DFT results

1. ordered Cd0.5Zn0.5Se0.75Te0.25 in Cm, (001) biaxial strain, ε∥ = -4.5%, ε⊥ = 0: r²SCAN average nearest-neighbor distance ⟨dNN⟩ 2.474 Å, minimum first-shell distance around Zn 2.412 Å, first-shell Zn bond distance (max.) 2.542 Å
2. Hf3Cu4Ge2 in P-62m: PET-OMat-S (machine-learned potential) volume per atom 15.7 Å³/atom
3. TaNb3N4 in Pmm2: PBEsol first-shell Ta bond distance (max.) 2.211 Å
4. GeSi5 in Pmma, under 1.5 GPa pressure: PBE computed Eg (direct) 0.686 eV